Calculated properties

When the Zr_Si–C_O center in α-quartz silicon(IV) oxide (charge +2, C1 symmetry, local vibrational mode: the only one, mainly a stretch of O-C) is calculated with r2SCAN (remark: its lab check passed, but had no case like this), the isotope shift of the harmonic wavenumber (¹³C in place of ¹²C at the defect's C) is -37.2 cm-1 and the isotope shift of the harmonic wavenumber (¹⁸O in place of ¹⁶O at an O 1.27 Å from the defect's C) is -31.4 cm-1.
We ran r2SCAN on the N_i–Ti_Hf center in baddeleyite-type hafnium(IV) oxide (charge -1, at a 3-fold site of O, C1 symmetry, local vibrational mode: the only one, mainly a stretch of O-N) (remark: its lab check passed, but had no case like this; the structure may be metastable in r2SCAN) and found that its isotope shift of the harmonic wavenumber (¹⁵N in place of ¹⁴N at the defect's N) is -16.7 cm-1 and its isotope shift of the harmonic wavenumber (¹⁸O in place of ¹⁶O at an O 1.46 Å from the defect's N) is -21.9 cm-1.